DFT results

compound & system & method & remark & result \\
\hline
outward hopping of F at the Si termination of NiSi$_{2}$(111) & 5.9 F/nm² adlayer (3/cell), weakest-bound atom, 2.58–5.16 Å deep → subsurface ≤ 2.58 Å deep, most stable site of each range, rest on the surface & BEEF-vdW on rescaled rev-vdW-DF2 geometries & not checked against measurements; a whole plane shifted sideways, so it may depend on the slab's size & ZPE-uncorrected overall barrier 0.71 eV \\
H in bcc W (at the Σ7 (321)[$\bar{1}$11] STGB) & interstitial segregant, 5.32 atoms/nm² of boundary & PBEsol + Landauer transport & the same calculation in r2SCAN missed its lab check on pure metals' clean boundaries; may not be converged & added area-specific resistance vs. the undoped boundary -0.010 fΩ m²; area-specific resistance 1.09 fΩ m²; ⟨R⟩, average electron reflection probability 50.0 %; Landauer conductance per unit area 0.4572 ×10¹⁵ S/m² \\
Cd-Te bond oxidation in an aqueous medium with H$_{2}$O$_{2}$ as the oxidizing agent (CdTe represented by a Cd(OH)(H$_{2}$O)$_{2}$-TeH cluster) & 3 further explicit waters, etchant at 1 mol/L, a second alternative to the lowest path found, multistep oxidation & r²SCAN-D4/SMD//B3LYP-D4 & this method missed its lab check; rough, as a constrained structure stands in for a saddle; the metal has fewer neighbors than in many solids, so may react far more easily than its film; the metal may hold too few waters; ωB97M-V's barriers on metals are below measured ones & Gibbs energy of activation at 25 °C taken as the largest increase from the reactants or any preceding minimum 49.8 kJ/mol \\
amorphous In-Ga-Zn oxide (In:Ga:Zn = 2:3:1) & O atom (bonded to 2 In and 1 Ga; 2.46 Å from the defect) at an O vacancy holding one H (charge -1; as H on metal; the missing O was bonded to 3 In and 1 Ga; nearest metals Ga at 2.0 Å, In at 2.3 Å, In at 2.3 Å, In at 2.4 Å and Ga at 2.8 Å) & HSE06 on r²SCAN geometries & such values missed their lab check; a learned potential made the glass; it may ionize in a larger cell; metals trap two of the electrons, and in HSE06 such forms are almost never as stable as charge +1; includes a lasting rearrangement of the glass; the sign means little, as η is near 1 & ¹⁷O quadrupole coupling C_Q (eQV_zz/h) -2.43 MHz \\
WF$_{6}$ precursor or reactant on an unpassivated monoclinic WO$_{3}$(001) surface & non-dissociative adsorption, θ = 0.92 nm⁻² & r²SCAN+rVV10 & not checked against measurements & adsorption energy (negative if bound) -0.69 eV \\
substitutional N on an O site near the amorphous HfO$_{2}$/amorphous InGa$_{3}$Zn$_{2}$O$_{8}$ interface & interface 1, depth 5.5 Å into a-HfO$_{2}$, 4 hafnium neighbors & r²SCAN & one site in one model; includes a wider rearrangement of the stack; not converged with the cell's size; the same calculation in HSE06 missed its lab check & (+5/+4) charge transition level above the a-InGa$_{3}$Zn$_{2}$O$_{8}$ VBM 1.19 eV; (+4/+2) charge transition level above the a-InGa$_{3}$Zn$_{2}$O$_{8}$ VBM 1.41 eV \\
gaseous NbF5(SMe2) & name: (dimethyl sulfide)pentafluoroniobium & ωB97X-D3(BJ) & - & Hirshfeld charge of the niobium atom 0.99 e; least positive fluorine partial atomic charge (Hirshfeld) -0.27 e; max. Hirshfeld charge on one F atom -0.23 e; q$_{Hirshfeld}$(SMe₂) 0.27 e \\
hydroxylated α-Al2O3(0001), with 15.3 bridging OH per nm² & Br atom (bonded to Ga; accepting 2 H bonds from O; one of 3 alike) of intact adsorbed GaBr3, coverage 0.73 per nm² & PBEsol ΔSCF on r²SCAN+rVV10 geometries & its lab check passed, but had no case like this & binding energy E$_{b}$ of the bromine 3d5/2 level with respect to the vacuum level of the surface without adsorbates (calibrated to one measured line) 73.96 eV \\
monoclinic ZrO$_{2}$ & Ru$_\text{Zr}$, charge +1, spin 3/2, about C1 symmetry, nucleus: O with 1 Ru at 2.04 Å and 3 Zr at 2.21 to 2.51 Å, 2.04 Å from the atom with the most spin & r²SCAN on HSE06 geometries & in a test radical the isotropic part was over 25% off the all-electron value & Fermi contact hyperfine coupling a$_{iso}$ of ¹⁷O -6.39 MHz; anisotropic ¹⁷O hyperfine coupling constant b (A∥ = a + 2b) 3.39 MHz \\
Tl-substituted Si$_{3}$Ge (P-4m2, 4.17% of the Si sublattice, dopant concentration 1.5×10²¹ cm⁻³) & long-range-ordered alloy, q = 0 dopant with periodic images, nearest neighbors 2 Si and 2 Ge, r2SCAN lattice of the undoped host, site point group mm2, no SOC & HSE06 on r²SCAN geometries & this method missed its lab check; another form is close in energy, and other methods may prefer it; the band is ill-defined at some k-points; the mass is rough, as the band is strongly mixed & m*$_{opt}$ (holes) 0.381 m_0; unscreened plasma frequency 2.34 eV \\
potassium- and Ta-codoped perovskite CaTiO$_{3}$ (2 K for Ca, 2 Ta for Ti, 8 f.u.) & one special quasirandom structure, stress-free, monoclinic Cc & r²SCAN+rVV10 & not checked against measurements & O weight at the valence band maximum (VBM) 0.96; relative contribution of Ti orbitals to the CB edge 0.82; relative contribution of Ta orbitals to the CB edge 0.12 \\
amorphous In-Ga oxide (In:Ga = 1:5) & Ga atom (bonded to 4 O; to 5 O without the defect; 2.27 Å from the defect) at an O vacancy (charge +2; the missing O was bonded to 3 Ga; nearest metals Ga at 1.8 Å, Ga at 2.0 Å, Ga at 2.3 Å, Ga at 2.5 Å and Ga at 3.2 Å) & r²SCAN & not checked against measurements; a learned potential made the glass; includes a lasting rearrangement of the glass; without the cell's charged background, about 0.2 eV higher per unit of positive charge; with the core hole its sign may differ & initial-state contribution to the Ga 1s binding energy shift from the average over Ga atoms in the defect-free film -0.03 eV; initial-state Ga 1s core-level shift (CLS) from the same atom's binding energy in the pristine structure 0.06 eV \\